Simulation summary

Q: What does r2SCAN give for O at a vacancy trap on the Al sublattice of Ti₂AlN (space group P6₃/mmc) (nearest neighbors of O: 3 Ti) (remark: not checked against measurements)?
A: The Eb of interstitial O to the vacancy (no ZPE, Eb > 0 for attraction) is 0.71 eV and the vacancy trapping energy of interstitial oxygen with zero-point correction (positive when trapping is favorable) is 0.71 eV.